Computed values

With r2SCAN, we obtain for AlCOSc [P6<sub>3</sub>mc] an electron occupation of the 3d subshell per scandium atom of 1.5, a DOS-weighted average of E − E<sub>VBM</sub> over occupied Sc 3d states of -3.71 eV, an electron occupation of the 3p subshell per aluminum atom of 1.4, a DOS-weighted average of E − E<sub>VBM</sub> over occupied Al 3p states of -5.65 eV, an electron occupation of the 2p subshell per carbon atom of 3.8 and a DOS-weighted average of E − E<sub>VBM</sub> over occupied C 2p states of -2.17 eV.
Calculations on Al<sub>4</sub>InLa<sub>2</sub>Pd<sub>3</sub> [P-4m2] with r2SCAN yield an electron occupation of the 5d subshell per lanthanum atom of 2.1, an occupied La 5d band center relative to the Fermi level of -2.10 eV, an electron occupation of the 4f subshell per lanthanum atom of 0.1, an occupied La 4f band center relative to the Fermi level of -1.66 eV, an electron occupation of the 4d subshell per palladium atom of 9.3 and an occupied Pd 4d band center relative to the Fermi level of -3.46 eV.
With r²SCAN+rVV10, we obtain for Mn<sub>3</sub>SbTe<sub>3</sub> [P6<sub>3</sub>/m] an electron occupation of the 3d subshell per manganese atom of 5.5, an occupied Mn 3d band center relative to the Fermi level of -3.65 eV, an electron occupation of the 5s subshell per antimony atom of 1.8, an occupied Sb 5s band center relative to the Fermi level of -9.66 eV, an electron occupation of the 5p subshell per antimony atom of 3.6 and an occupied Sb 5p band center relative to the Fermi level of -3.44 eV.
With r2SCAN, we obtain for huntite-type B<sub>4</sub>Ga<sub>3</sub>NdO<sub>12</sub> an electron occupation of the 5d subshell per neodymium atom of 1.1, a DOS-weighted average of E − E<sub>VBM</sub> over occupied Nd 5d states of -3.10 eV, an electron occupation of the 4s subshell per gallium atom of 0.5, a DOS-weighted average of E − E<sub>VBM</sub> over occupied Ga 4s states of -6.70 eV, an electron occupation of the 4p subshell per gallium atom of 0.8 and a DOS-weighted average of E − E<sub>VBM</sub> over occupied Ga 4p states of -4.52 eV.
With r2SCAN, we obtain for Cl<sub>3</sub>K<sub>2</sub>N<sub>3</sub>O<sub>6</sub>Pt [P2<sub>1</sub>/m] an electron occupation of the 3p subshell per chlorine atom of 5.5, a DOS-weighted average of E − E<sub>VBM</sub> over occupied Cl 3p states of -1.10 eV, an electron occupation of the 2p subshell per oxygen atom of 4.4 and a DOS-weighted average of E − E<sub>VBM</sub> over occupied O 2p states of -3.26 eV.
With r2SCAN, we obtain for MgPtZn<sub>11</sub> [C2/m] an electron occupation of the 5d subshell per platinum atom of 9.4, an occupied Pt 5d band center relative to the Fermi level of -4.03 eV, an electron occupation of the 3d subshell per zinc atom of 10 and an occupied Zn 3d band center relative to the Fermi level of -7.94 eV.
With r2SCAN, we obtain for Hf2Co4P3 [P-62m] an electron occupation of the 5d subshell per hafnium atom of 3.3, an occupied Hf 5d band center relative to the Fermi level of -3.55 eV, an electron occupation of the 3d subshell per cobalt atom of 8.0, an occupied Co 3d band center relative to the Fermi level of -2.27 eV, an electron occupation of the 3p subshell per phosphorus atom of 3.7 and an occupied P 3p band center relative to the Fermi level of -5.56 eV.
Calculations on Ga<sub>2</sub>NiTe<sub>4</sub> [P1] with r²SCAN+rVV10 yield an electron occupation of the 3d subshell per nickel atom of 8.7, an occupied Ni 3d band center relative to the Fermi level of -2.58 eV, an electron occupation of the 4s subshell per gallium atom of 1.2, an occupied Ga 4s band center relative to the Fermi level of -7.25 eV, an electron occupation of the 4p subshell per gallium atom of 1.9 and an electron occupation of the 5s subshell per tellurium atom of 1.7.
Calculations on CoIr<sub>9</sub>Rh<sub>2</sub> [P4/mmm] with r2SCAN yield an electron occupation of the 3d subshell per cobalt atom of 7.6, an occupied Co 3d band center relative to the Fermi level of -2.88 eV, an electron occupation of the 4d subshell per rhodium atom of 8.1, an occupied Rh 4d band center relative to the Fermi level of -3.63 eV, an electron occupation of the 5d subshell per iridium atom of 7.8 and an occupied Ir 5d band center relative to the Fermi level of -3.79 eV.
With r2SCAN, we obtain for AsF<sub>2</sub>K<sub>5</sub>O<sub>4</sub> [Amm2] an electron occupation of the 3p subshell per potassium atom of 6.0, a DOS-weighted average of E − E<sub>VBM</sub> over occupied K 3p states of -11.62 eV, an electron occupation of the 4s subshell per arsenic atom of 0.5, a DOS-weighted average of E − E<sub>VBM</sub> over occupied As 4s states of -7.08 eV, an electron occupation of the 4p subshell per arsenic atom of 1.2 and a DOS-weighted average of E − E<sub>VBM</sub> over occupied As 4p states of -3.60 eV.
With r²SCAN+rVV10, we obtain for C<sub>16</sub>H<sub>8</sub>O<sub>9</sub>Sn<sub>3</sub> [P-1] an electron occupation of the 5s subshell per tin atom of 1.7, a DOS-weighted average of E − E<sub>VBM</sub> over occupied Sn 5s states of -3.64 eV, an electron occupation of the 5p subshell per tin atom of 1.1, a DOS-weighted average of E − E<sub>VBM</sub> over occupied Sn 5p states of -2.95 eV, an electron occupation of the 1s subshell per hydrogen atom of 0.7 and a DOS-weighted average of E − E<sub>VBM</sub> over occupied H 1s states of -5.99 eV.
With r2SCAN, we obtain for CuS<sub>32</sub>Ti<sub>16</sub> [R3m] an electron occupation of the 3d subshell per copper atom of 9.6, an occupied Cu 3d band center relative to the Fermi level of -2.41 eV, an electron occupation of the 3d subshell per titanium atom of 2.6, an electron occupation of the 3p subshell per sulfur atom of 4.6 and an occupied S 3p band center relative to the Fermi level of -3.29 eV.